With DFT (r2SCAN), we obtain for CsBi2F7 in #65 (at 5 GPa) a longest distance from Bi to its first shell of neighbours of 2.316 Å and a change in volume of -7.817 %.
With DFT (r2SCAN), we obtain for La3FeBi in #160 (+2% biaxial strain in the (0001) plane) (remark: doubtful) a longest distance from Bi to its first shell of neighbours of 3.789 Å.
With DFT (r2SCAN), we obtain for In2BiSbSe4 in #10 (-1.6% biaxial strain in the (001) plane) a longest distance from Bi to its first shell of neighbours of 2.964 Å and a strain normal to the (001) plane of 2.003 %.
With DFT (r2SCAN), we obtain for Ti4Bi2Sb5As in Amm2 (-1.2% biaxial strain in the (010) plane) a longest distance from Bi to its first shell of neighbours of 3.001 Å and a strain normal to the (010) plane of 0.784 %.
Calculations on BiSb3STe5 in #6 (-1.2% uniaxial strain along [001]) with r2SCAN+D3(BJ) yield a longest distance from Bi to its first shell of neighbours of 3.133 Å and a mean transverse strain of 0.239 %.
Calculations on BiSb3S6 in #8 (at 1 GPa) with rVV10 (remark: doubtful) yield a longest distance from Bi to its first shell of neighbours of 2.923 Å.
With DFT (r2SCAN), we obtain for Bi5SbWO12 in #1 (+1.5% biaxial strain in the (010) plane) a longest distance from Bi to its first shell of neighbours of 2.990 Å and a strain normal to the (010) plane of -0.918 %.
Calculations on Ba4BiAsO8 in #65 (+1.5% uniaxial strain along [100]) with hybrid DFT (HSE06) yield a longest distance from Bi to its first shell of neighbours of 2.319 Å and a mean transverse strain of -0.436 %.
With DFT (r2SCAN), we obtain for NiBi2 in C2/m (+1.6% uniaxial strain along [001]) a longest distance from Bi to its first shell of neighbours of 2.985 Å and a mean transverse strain of -0.410 %.
With r2SCAN+D3(BJ), we obtain for BaBi2O4 in #12 (at 3 GPa) a longest distance from Bi to its first shell of neighbours of 2.305 Å and a change in volume of -8.211 %.
Calculations on InBiTa2O8 in #2 (-1.6% biaxial strain in the (001) plane) with hybrid DFT (HSE06) yield a longest distance from Bi to its first shell of neighbours of 2.841 Å and a strain normal to the (001) plane of 1.509 %.
Calculations on bismuthinite (Bi2S3) in Pnma (-0.8% uniaxial strain along [001]) with r2SCAN+D3(BJ) yield a longest distance from Bi to its first shell of neighbours of 3.411 Å and a mean transverse strain of 0.211 %.
With r2SCAN+D3(BJ), we obtain for SrBi2O4 in #12 (+1% uniaxial strain along [001]) a longest distance from Bi to its first shell of neighbours of 2.276 Å and a mean transverse strain of -0.118 %.
Calculations on Rb2LiBi in #63 (-1% biaxial strain in the (001) plane) with hybrid DFT (HSE06) yield a longest distance from Bi to its first shell of neighbours of 2.744 Å and a strain normal to the (001) plane of 0.780 %.
With DFT (r2SCAN), we obtain for Na2YBiO4 in #10 (at 2.5 GPa) a longest distance from Bi to its first shell of neighbours of 2.384 Å and a change in volume of -2.913 %.
Calculations on BiSb3S4Te2 in #8 (+1% uniaxial strain along [010]) with r2SCAN+D3(BJ) yield a longest distance from Bi to its first shell of neighbours of 2.881 Å and a mean transverse strain of -0.371 %.
Calculations on Cd2Sn2As2BiSb in #5 (+1.2% uniaxial strain along [100]) with DFT (r2SCAN) yield a longest distance from Bi to its first shell of neighbours of 2.893 Å and a mean transverse strain of -0.394 %.